Calculated properties

We ran rev-vdW-DF2 on Al(dmap)(CH3) adsorbed on Al-terminated Ni2Al3(10-11) (dmap: 1-dimethylamino-2-propoxide) and found that its d_Al–N of the adsorbed species is 2.10 Å and its length of the longest C-N bond within the adsorbed species is 1.49 Å.